| formula | case | theory | remark | Fermi level above the amorphous ZrO₂ VBM at which charge states +1 and 0 have equal formation energy [eV] |
|---|---|---|---|---|
| O vacancy near the amorphous ZrO₂/amorphous Al₂O₃ interface | site with 2 Al and 1 Zr neighbors in amorphous Al₂O₃, 0.5 Å away from interface 2 | r2SCAN | one site in one model; the same calculation in HSE06 missed its lab check | 2.49 |